Calculated properties

[transition-state theory with Eckart tunneling on PW6B95-D3(BJ)//ωB97X-D3(BJ)] gas-phase ligand exchange Ru(Me-amd)2(CO)2 + Al(CH3)3 → Ru(Me-amd)(CH3)(CO)2 + Al(Me-amd)(CH3)2, Me-amd: N,N'-dimethylacetamidinate (remark: not checked against measurements; overstated, as the saddle lies below the reactants): log10 of the rate constant in cm³ molecule⁻¹ s⁻¹ (100 °C, high-pressure limit) = -14.2, log10 of the rate constant in cm³ molecule⁻¹ s⁻¹ (200 °C, high-pressure limit) = -14.7, log10 of the rate constant in cm³ molecule⁻¹ s⁻¹ (300 °C, high-pressure limit) = -15.0, log10 of the rate constant in cm³ molecule⁻¹ s⁻¹ (400 °C, high-pressure limit) = -15.2
[transition-state theory with Eckart tunneling on ωB97M-V//ωB97X-D3(BJ)] TaCl5 + Si2H6 → TaHCl4 + SiH3SiH2Cl (gas-phase ligand exchange) (remark: not checked against measurements): log10 of the rate constant in cm³ molecule⁻¹ s⁻¹ (100 °C, high-pressure limit) = -24.9, log10 of the rate constant in cm³ molecule⁻¹ s⁻¹ (200 °C, high-pressure limit) = -22.6, log10 of the rate constant in cm³ molecule⁻¹ s⁻¹ (300 °C, high-pressure limit) = -21.1, log10 of the rate constant in cm³ molecule⁻¹ s⁻¹ (400 °C, high-pressure limit) = -20.0
[transition-state theory with Eckart tunneling on PBE0-D3(BJ)//ωB97X-D3(BJ)] ZrF4 + Si2H6 → ZrHF3 + SiH3SiH2F (gas-phase ligand exchange) (remark: not checked against measurements): log10 of the rate constant in cm³ molecule⁻¹ s⁻¹ (100 °C, high-pressure limit) = -27.4, log10 of the rate constant in cm³ molecule⁻¹ s⁻¹ (200 °C, high-pressure limit) = -24.6, log10 of the rate constant in cm³ molecule⁻¹ s⁻¹ (300 °C, high-pressure limit) = -22.7, log10 of the rate constant in cm³ molecule⁻¹ s⁻¹ (400 °C, high-pressure limit) = -21.4
[transition-state theory with Eckart tunneling on CCSD(T)//ωB97X-D3(BJ)] homogeneous gas-phase protolytic reaction between MoCl4 and HCOOH producing Mo(HCOO)Cl3 and HCl (remark: the same calculation in ωB97M-V missed its lab check on rates; its basis overbinds saddles with such heavy atoms, so the barrier is probably too low): log10 of the rate constant in cm³ molecule⁻¹ s⁻¹ (100 °C, high-pressure limit) = -16.8, log10 of the rate constant in cm³ molecule⁻¹ s⁻¹ (200 °C, high-pressure limit) = -16.1, log10 of the rate constant in cm³ molecule⁻¹ s⁻¹ (300 °C, high-pressure limit) = -15.6, log10 of the rate constant in cm³ molecule⁻¹ s⁻¹ (400 °C, high-pressure limit) = -15.2
[transition-state theory with Eckart tunneling on r²SCAN-D4//ωB97X-D3(BJ)] homogeneous gas-phase protolytic reaction between Pt(CH3)2(CO)2 and HCl producing Pt(CH3)Cl(CO)2 and CH4 (remark: the same calculation in ωB97M-V missed its lab check on rates): log10 of the rate constant in cm³ molecule⁻¹ s⁻¹ (100 °C, high-pressure limit) = -23.1, log10 of the rate constant in cm³ molecule⁻¹ s⁻¹ (200 °C, high-pressure limit) = -21.0, log10 of the rate constant in cm³ molecule⁻¹ s⁻¹ (300 °C, high-pressure limit) = -19.6, log10 of the rate constant in cm³ molecule⁻¹ s⁻¹ (400 °C, high-pressure limit) = -18.6
[transition-state theory with Eckart tunneling on PBE0-D3(BJ)//ωB97X-D3(BJ)] gas-phase ligand exchange Cu(hfac)(vtms) + AlH3 → CuH(vtms) + AlH2(hfac), hfac: hexafluoroacetylacetonate, vtms: vinyltrimethylsilane, SiC5H12 (remark: not checked against measurements; in ωB97M-V at 300 °C it's limited by collisions, so only an upper bound; overstated, as the saddle lies below the reactants): log10 of the rate constant in cm³ molecule⁻¹ s⁻¹ (100 °C, high-pressure limit) = -9.4, log10 of the rate constant in cm³ molecule⁻¹ s⁻¹ (200 °C, high-pressure limit) = -9.3, log10 of the rate constant in cm³ molecule⁻¹ s⁻¹ (300 °C, high-pressure limit) = -9.3, log10 of the rate constant in cm³ molecule⁻¹ s⁻¹ (400 °C, high-pressure limit) = -9.2
[transition-state theory with Eckart tunneling on ωB97M-V//ωB97X-D3(BJ)] gas-phase abstraction from SiH2(CH3)2 by OH to form SiH2(CH2)(CH3) and H2O: log10 of the rate constant in cm³ molecule⁻¹ s⁻¹ (100 °C, high-pressure limit) = -12.8, log10 of the rate constant in cm³ molecule⁻¹ s⁻¹ (200 °C, high-pressure limit) = -12.6, log10 of the rate constant in cm³ molecule⁻¹ s⁻¹ (300 °C, high-pressure limit) = -12.5, log10 of the rate constant in cm³ molecule⁻¹ s⁻¹ (400 °C, high-pressure limit) = -12.4
[transition-state theory with Eckart tunneling on PBE0-D3(BJ)//ωB97X-D3(BJ)] gas-phase protolysis Rh(MeCp)(chd) + HCl → Rh(chd)Cl + MeCpH, MeCpH: 1-methylcyclopentadiene, chd: 1,3-cyclohexadiene (remark: the same calculation in ωB97M-V missed its lab check on rates): log10 of the rate constant in cm³ molecule⁻¹ s⁻¹ (100 °C, high-pressure limit) = -25.0, log10 of the rate constant in cm³ molecule⁻¹ s⁻¹ (200 °C, high-pressure limit) = -22.6, log10 of the rate constant in cm³ molecule⁻¹ s⁻¹ (300 °C, high-pressure limit) = -21.0, log10 of the rate constant in cm³ molecule⁻¹ s⁻¹ (400 °C, high-pressure limit) = -19.9
[transition-state theory with Eckart tunneling on PW6B95-D3(BJ)//ωB97X-D3(BJ)] the gas-phase reaction HfI4 + SiH(NH2)3 → HfHI3 + SiI(NH2)3, second reactant: a molecular model of a hydride on nitride; surface modeled: silicon nitride (remark: not checked against measurements; in ωB97M-V at 300 °C it's limited by the products' separation, so only an upper bound; another of the model's groups binds in the highest saddle, which may lie too low; overstated, as the saddle lies below the reactants): log10 of the rate constant in cm³ molecule⁻¹ s⁻¹ (100 °C, high-pressure limit) = -22.4, log10 of the rate constant in cm³ molecule⁻¹ s⁻¹ (200 °C, high-pressure limit) = -19.3, log10 of the rate constant in cm³ molecule⁻¹ s⁻¹ (300 °C, high-pressure limit) = -17.3, log10 of the rate constant in cm³ molecule⁻¹ s⁻¹ (400 °C, high-pressure limit) = -16.0
[transition-state theory with Eckart tunneling on PW6B95-D3(BJ)//ωB97X-D3(BJ)] gas-phase reaction Mo(MeCp)(CO)(NO) + SiH3OH → MoH(OSiH3)(MeCp)(CO)(NO), second reactant: a molecular model of a lone silanol, in its smallest model; surface modeled: silica (remark: not checked against measurements; overstated, as the saddle lies below the reactants): log10 of the rate constant in cm³ molecule⁻¹ s⁻¹ (100 °C, high-pressure limit) = -13.3, log10 of the rate constant in cm³ molecule⁻¹ s⁻¹ (200 °C, high-pressure limit) = -13.8, log10 of the rate constant in cm³ molecule⁻¹ s⁻¹ (300 °C, high-pressure limit) = -14.0, log10 of the rate constant in cm³ molecule⁻¹ s⁻¹ (400 °C, high-pressure limit) = -14.2
[transition-state theory with Eckart tunneling on r²SCAN-D4//ωB97X-D3(BJ)] gas-phase ligand exchange Pt(MeCp)(CH3)3 + AlCl3 → Pt(CH3)3Cl + Al(MeCp)Cl2 (remark: not checked against measurements; in ωB97M-V at 300 °C it's limited by the products' separation, so only an upper bound; overstated, as the saddle lies below the reactants): log10 of the rate constant in cm³ molecule⁻¹ s⁻¹ (100 °C, high-pressure limit) = -20.1, log10 of the rate constant in cm³ molecule⁻¹ s⁻¹ (200 °C, high-pressure limit) = -17.6, log10 of the rate constant in cm³ molecule⁻¹ s⁻¹ (300 °C, high-pressure limit) = -15.9, log10 of the rate constant in cm³ molecule⁻¹ s⁻¹ (400 °C, high-pressure limit) = -14.8
[transition-state theory with Eckart tunneling on PBE0-D3(BJ)//ωB97X-D3(BJ)] silyl-transfer reaction NbCl5 + SiH2Cl2 → Nb(SiHCl2)Cl4 + HCl in the gas phase (remark: not checked against measurements): log10 of the rate constant in cm³ molecule⁻¹ s⁻¹ (100 °C, high-pressure limit) = -30.1, log10 of the rate constant in cm³ molecule⁻¹ s⁻¹ (200 °C, high-pressure limit) = -26.8, log10 of the rate constant in cm³ molecule⁻¹ s⁻¹ (300 °C, high-pressure limit) = -24.7, log10 of the rate constant in cm³ molecule⁻¹ s⁻¹ (400 °C, high-pressure limit) = -23.1